Task: estimate the r²SCAN result for monoclinic HgZn₃Ge₄I₁₆ (#6).
Answer: cell volume per atom 41 Å³ per atom

Task: estimate the r2SCAN+rVV10 result for tetragonal Cu₂GaBTe₄ (#82).
Answer: ΔHf -0.1 eV atom⁻¹

Task: estimate the r²SCAN result for ScZr3Si5Sb (Cmcm).
Answer: ΔHf -0.8 eV atom⁻¹

Task: estimate the r2SCAN+rVV10 result for Th2C (R-3m).
Answer: maximum local magnetic moment 0.04 Bohr magnetons, saturation magnetic polarisation Js 0.03 T and abs((N_↑ − N_↓)/(N_↑ + N_↓)) at EF 6 %

Q: What does r²SCAN give for a (221̄)-oriented surface of monoclinic Mn₂Fe₃ (#15) (remark: perhaps lowered by a distortion)?
A: The surface energy per unit area is 1.8 J m⁻².

Q: What does r2SCANh give for monoclinic AlReO₄ (#12)?
A: The maximum local magnetic moment is 0.37 Bohr magnetons and the saturation magnetic polarisation Js is 0.00 T.

Q: What does r²SCAN give for cubic Be₂₇TeS₂₆ (#216)?
A: The theoretical density is 2.51 g/cm^3, the decomposition energy ΔEd (compound minus competing phases) is 17 meV atom⁻¹ and the cohesive energy (E_coh) is 4.53 eV atom⁻¹.

Q: What does r2SCAN+U give for triclinic GdAg₇Mn₇InF₄₈ (#1) (remark: the magnetic order is undecided)?
A: The maximum local magnetic moment is 6.83 Bohr magnetons, the saturation magnetic polarisation Js is 0.29 T and the E(lowest non-FM order) − E(FM) is -11 meV per magnetic atom.